Computed values

Task: estimate the LDA result for a (10-10)-cut slab of ScZr<sub>2</sub>N<sub>3</sub> (about 11 Å thick ({211} on the underlying cubic axes), with O for the outermost N).
Answer: E<sub>vac</sub> − E<sub>F</sub> 3.9 eV

Q: What does r2SCAN give for LaPd<sub>4</sub>Sn<sub>6</sub>(001) surface in No. 121 (10.0 Å film)?
A: The E<sub>vac</sub> − E<sub>F</sub> is 4.5 eV.